Simulation summary

When a free-standing (110) film of 6 cation layers cut from polar orthorhombic (Pca21) ZrO2 (polar axis c, bare) is calculated with r²SCAN+rVV10 (remark: not checked against measurements), the separation of cation layers 1 and 2 (layer 1 outermost, mean of the two faces) is 1.306 Å, the separation of cation layers 2 and 3 (layer 1 outermost, mean of the two faces) is 2.247 Å and the separation of cation layers 3 and 4 (layer 1 outermost, mean of the two faces) is 1.446 Å. When a t-Hf0.5Zr0.5O2 (101) slab in vacuum (P42/nmc, 5 cation layers) (indexed on a 3.6 × 3.6 × 5.2 Å cell, Hf and Zr in alternate planes, with 1 HF taken up on each face per 45 Å² cell) is calculated with r²SCAN+rVV10 (remark: not checked against measurements; sensitive to the arrangement of H), the interlayer spacing between cation layers 1 and 2 (numbered from the surface with the higher vacuum level) is 2.917 Å, the interlayer spacing between cation layers 2 and 3 (numbered from the surface with the higher vacuum level) is 2.947 Å, the interlayer spacing between cation layers 3 and 4 (numbered from the surface with the higher vacuum level) is 2.944 Å and the interlayer spacing between cation layers 4 and 5 (numbered from the surface with the higher vacuum level) is 2.927 Å. We ran r²SCAN+rVV10 on an m-HfO2 (111) slab in vacuum (P21/c, 5 cation layers) (with 4 HF taken up on each face per 49 Å² cell) (remark: not checked against measurements) and found that its separation of cation layers 1 and 2 (layer 1 outermost, mean of the two faces) is 2.811 Å and its separation of cation layers 2 and 3 (layer 1 outermost, mean of the two faces) is 2.815 Å. When a free-standing (001) film of 6 cation layers cut from brookite (Pbca) TiO2 (indexed on a 9.2 × 5.4 × 5.1 Å cell, with 5 HF taken up on each face per 50 Å² cell) is calculated with r²SCAN+rVV10 (remark: not checked against measurements), the separation of cation layers 1 and 2 (layer 1 outermost, mean of the two faces) is 2.568 Å, the separation of cation layers 2 and 3 (layer 1 outermost, mean of the two faces) is 2.567 Å and the separation of cation layers 3 and 4 (layer 1 outermost, mean of the two faces) is 2.568 Å.